First-principles data

Formula; Symmetry; System; Functional; Remark; Result
H interstitial in amorphous In-Ga-Zn-O (In:Ga:Zn = 10:1:1); -; mean over sites; HISS; "a learned potential made the glass; not checked against measurements; some of its traps are shallow in r2SCAN, and may ionise in a larger cell"; "Ec − ε(+/−) -0.85 eV; thermodynamic transition level ε(+1/-1) measured downwards from the CBM, after any downhill hop in each charge state -0.83 eV"
S vacancy near the interface of amorphous HfO2 on one-layer WS2; -; 1.5 Å into the monolayer WS2 from interface 2, at a site bonded to 3 W; HSE06+D3(BJ); one site in one model; "net spin polarization N↑ − N↓ in charge state -2 0.00 μ_B; d_min(W–W) across the vacancy, q = -2 2.83 angstrom"
reaction SiH* → H* + Si* on Sc/Si-terminated ScSi(010) (axes c < a < b); -; -; r2SCAN+rVV10//rev-vdW-DF2; "not checked against measurements; the program warned about an electronic state"; energy change of the surface reaction, each species adsorbed on its own -0.24 eV
gas-phase bond fission of NHCl yielding NH + Cl; -; -; CCSD(T)//ωB97X-D3(BJ); not checked against measurements; dissociation energy at 0 K 2.57 eV
clean MgO(100) surface; -; "surface O atom (bonded to 5 Mg, and to Si of the adsorbate; 0.2 Å above the adsorbate-free surface's top heavy atom) beside intact adsorbed SiH3(NiPr2), coverage 0.71 per nm²"; PBEsol ΔSCF on r2SCAN+rVV10 geometries; its lab check passed, but had no case like this; "BE(O 1s) relative to E_vac of the surface prior to adsorption (single-line experimental calibration) 535.32 eV; O 1s binding energy shift relative to the substrate peak 1.28 eV"
non-crystalline Ga-Zn oxide of metal composition Ga:Zn = 2:1; -; "Ga atom (neighbours O at 1.81, 1.84, 1.87 and 1.91 Å; nearest metal Zn at 2.77 Å; 4.71 Å from the defect) at an O vacancy (charge +1; the missing O was bonded to 2 Ga and 1 Zn; nearest metals Zn at 1.9 Å, Ga at 2.1 Å, Ga at 2.3 Å, Ga at 3.5 Å and Zn at 3.8 Å)"; HSE06 on r2SCAN geometries; "a learned potential made the glass; this form is never the stable one in HSE06"; "s-like net spin within the atom's PAW radius 0.002 electrons; on-site p spin magnetisation within the PAW radius 0.002 electrons; d-orbital spin population in the atom's PAW sphere 0.001 electrons"
BCl3(ads) on a-SiO2, OH site density 4.1 /nm²; -; coverage 0.69 per nm², intact; RPBE-D3//r2SCAN+rVV10; "the same calculation in r2SCAN+rVV10 missed its lab check; one small patch, and a learned potential made the glass; the surface is metastable, as it has a lower form"; adsorption energy (negative if bound) -0.53 eV
3C-silicon carbide; F-43m; chlorine incorporated on the carbon sublattice (ClC), 3C polytype, charge +2, spin 1/2, about Td symmetry; DD-PBE0 on HSE06 geometries; the cell is far too small for this state; "sum of C atomic spin populations 0.19 electrons; sum of Cl atomic spin populations 0.01 electrons; sum of Si atomic spin populations 0.80 electrons"
extra Na atom in organosilicate glass (SiCOH) whose bridges are one-quarter CH2; -; Fermi level at mid-gap; PBEsol on r2SCAN geometries; "not checked against measurements; the glass is a bond-switching model"; equilibrium charge state 1 e
H2 on H-precovered Ru(0001) (13.8 H/nm²); -; 1.02 nm² cell; rev-vdW-DF2; -; "shortest adsorbate-to-substrate H–Ru bond distance 1.72 angstrom; d_H–H of the adsorbed species 0.95 angstrom"
H interstitial in amorphous In-Ga-Zn-O (In:Ga:Zn = 5:1:3); -; 168-atom sample no. 3; HSE06 + transition-state theory with r2SCAN prefactors; "a learned potential made the glass; the activation energy is too high, to judge by measurements"; "activation energy of the defect diffusion coefficient, charge +1, 100–400 °C 1.22 eV; log10 of the pre-exponential factor of the diffusion coefficient in cm²/s, q = +1, from 100 to 400 °C -2.0"
SiO2 on (1-100) 4H-SiC; -; "Si atom (bonded to 4 C at 1.84 to 1.91 Å; 1.8 Å from the defect's centre; 1.1 Å into the 4H-SiC from the interface) at a C dangling bond (backed by three Si) (charge 0; spin moment 1 μB; 1.4 Å into the 4H-SiC from the interface) in a stack"; HSE06 ΔSCF; "atoms' shifts narrowly missed their lab check; one small model of the interface; the mean of any spin-split line; the frozen core made Si's shifts 12% too large in test molecules"; Si 2p XPS peak shift toward higher binding energy relative to the mean line inside defect-free 4H-SiC 0.09 eV
native-oxide model for ruthenium consisting of a disordered RuO2 layer on Ru(0001) with 3.8 OH per square nanometre; -; "reaction Hacac → acac* + H* (by O-H scission; Hacac = acetylacetone (enol)), 1.57 nm² cell"; RPBE//r2SCAN+rVV10; "r2SCAN+rVV10 missed its lab check on barriers; a lower path may exist; its electronic state is in doubt; one patch of a glass that a learned potential made"; "barrier height measured from the adsorbed state 0.68 eV; transition-state energy relative to the separated reactants 1.34 eV"
gas-phase electron-impact dissociative ionization e + SiClBr3 → SiClBr2⁺ + Br + 2e; -; -; CCSD(T)//ωB97X-D3(BJ); not checked against measurements; Eth (thermochemical, 0 K) 11.45 eV
Rb2Hg7; P-3m1; r2SCAN structure; HSE06 hybrid DFT; -; ⟨vF⟩ 8.15 ×10⁵ m/s
the aqueous cleavage of the Si-Si bond of Si(GeH3)2(OH)-SiH3 (a cluster model of SiGe) by HF; -; 3 further explicit waters, etchant at 1 mol/L, associative path; LC-ωPBE-D3(BJ)/SMD//B3LYP-D4; this method missed its lab check; "reactant-complex free energy at 25 °C, referenced to the free reactants 17.9 kJ mol⁻¹; G_rel of the 1st TS (Si–F formation with 2-fold H transfer, 25 °C, separated reactants as reference) 65.4 kJ mol⁻¹; G_rel of the intermediate (adduct, 25 °C, separated reactants as reference) 65.1 kJ mol⁻¹; ΔG‡ of TS2 for Si–Si scission with 2 H transfers at 25 °C, measured from the separated reactants 111.8 kJ mol⁻¹; G_rel of the product complex (25 °C, reference: infinitely separated reactants) -75.4 kJ mol⁻¹"